DFT (r2SCAN) predicts that Be1 Te2 Zn1 [Pmc2₁] has a mean atomic volume of 25.5 Å³ per atom.

hybrid DFT (HSE06) gives Mg2SeTe [R-3m] (-0.5% uniaxial strain along [1-100]) a mean atomic volume of 23.0 Å³ per atom.

PET-OMat-S (machine-learned potential) predicts that Mo2Nb2CN3 [Pmm2] has a mean atomic volume of 10.7 Å³ per atom.

hybrid DFT (HSE06) predicts that Mo1 Pt3 [P6₃/mmc] has a mean atomic volume of 15.0 Å³ per atom.